At the derived from AMSET without the carriers' screening of phonons (r²SCAN's bands fitted to HSE06's, with spin-orbit coupling), and from the phonons' Boltzmann equation (r²SCAN+rVV10) level, InTe (P63/mmc) shows a peak figure of merit with holes at 300 K for the calculated lattice of 0.0325.
According to an independent-particle absorption spectrum (r²SCAN, shifted to HSE06's gap), GaY3O6 (Cmc21) has a calculated height of the onset of absorption above the band gap of 0.25 eV, a birefringence at 589 nm of 0.034 and a refractive index at 589 nm of 1.93.
At the r2SCAN meta-GGA level, InSc2O (P63/mmc) shows a bulk modulus of 109 GPa.
At the anisotropic Eliashberg theory in r²SCAN level, ThNdSb2 (I41/amd) shows a superconducting temperature by anisotropic Eliashberg theory in r2SCAN of 0.0 K.